Calculated properties

O2Zr (P4_2/nmc, No. 137), (100) surface plane, 10.8 Å slab
functional: HSE06@PBE
theoretical energy band gap: 5.4 eV
experiment: bulk O2Zr (tetragonal, P42/nmc): band gap 5.8 eV

Al3GaN4 (Pm-3m, No. 221), Ti replacing Ga, 1 out of 4
functional: PBEsol
total magnetic moment per cell: 0.999 Bohr magnetons
largest single-site spin moment (m_max): 0.759 Bohr magnetons